Calculated properties

With PBE, we obtain for ILa4Pb2 [#122] a density of 7.61 g/cm³, an energy above competing phases of 43 meV/atom, a cohesive energy of 4.16 eV/atom and a states at Fermi level of 1.14 per eV per atom. Calculations on MoOsSi [#62] with r2SCAN yield a volume of 14.2 Å³/atom. With r2SCAN+U, we obtain for Mn2F5 [C2/m] an energy above competing phases of 9 meV/atom. With r2SCAN+rVV10, we obtain for ReCl4 (rhenium tetrachloride) [#64] a density of 4.77 g/cm³, an energy above competing phases of 67 meV/atom and a cohesive energy of 3.48 eV/atom. With the learned potential PET-MAD, at its own relaxed structure and not DFT's, we obtain for AuBiTl [#139] a volume, as a learned potential alone relaxes it of 28.75 Å³ per atom, a formation energy, as a learned potential alone relaxes it of 0.023 eV per atom and an energy above rivals, as a learned potential alone relaxes it of 80 meV per atom. Calculations on Cs3PbBr5 [C2/c] with r2SCAN+rVV10 yield a volume of 41.5 Å³/atom. With G₀W₀@r2SCAN, before the exciton, we obtain for B6Ba2CaO12 [#166] a calculated band gap by G0W0, before the exciton of 8.07 eV. With r2SCAN, we obtain for FeGa3O6 [#8] a largest atomic moment of 3.77 μB, a magnetisation of 0.00 T and a lead of parallel spins over the best other order of -84.6 meV per magnetic atom.